First-principles data

Boltzmann transport with scattering in proportion to the density of states (r2SCAN's bands fitted to HSE06's, with spin-orbit coupling) predicts that CaPbSnTe3 (I4mm) (temperature: 600, bands: hse06) has a Seebeck coefficient α (no doping, 600 K, 1/τ ∝ DOS) of -238 uV/K. Boltzmann transport with scattering in proportion to the density of states (r2SCAN's bands fitted to HSE06's, with spin-orbit coupling) gives WScB4 (Cmmm) (temperature: 600, bands: hse06) a Seebeck coefficient α (no doping, 600 K, 1/τ ∝ DOS) of -68 uV/K. Boltzmann transport with scattering in proportion to the density of states (r2SCAN's bands fitted to HSE06's, without spin-orbit coupling) predicts that OsTe2 (Pa-3) (temperature: 600, bands: hse06) has a Seebeck coefficient α (no doping, 600 K, 1/τ ∝ DOS) of -352 uV/K. Boltzmann transport with scattering in proportion to the density of states (r2SCAN's bands fitted to HSE06's, with spin-orbit coupling) gives WSi (P-6m2) a Seebeck coefficient α (no doping, 600 K, 1/τ ∝ DOS) of 2 uV/K, a Seebeck coefficient α with DOS-proportional scattering at an n-type carrier density of 10²⁰ cm⁻³ and 600 K of 1 uV/K and a Seebeck coefficient at 600 K and a hole concentration of 10²⁰ cm⁻³ (scattering rate proportional to the DOS) of 2 uV/K.